Computed values

Formula & Space group & Case & Theory & Remark & Result \\
\hline
Au3In2Sn & - & (010) film, about 8 Å thick (on the ordered crystal's own axes), with Bi for the outermost In & GGA-PBEsol & doubtful & DOS within ~0.2 eV of E$_{F}$ 0.359 states/eV per atom \\
Ag1 Mg6 Rh1 & I4/mmm & - & HSE06 & - & DOS within ~0.2 eV of E$_{F}$ 0.283 states/eV per atom \\
Au1 Y1 & - & (100) film, about 11 Å thick & GGA-PBEsol & - & DOS within ~0.2 eV of E$_{F}$ 0.749 states/eV per atom \\
Al1 Cu1 Mn1 Pt1(110) surface & F-43m & 8.5 Å film & HSE06 & - & DOS within ~0.2 eV of E$_{F}$ 0.338 states/eV per atom; spin polarisation of the electronic states near the Fermi level -2.24 %; highest spin magnetic moment among all atomic sites 4.438 Bohr magnetons \\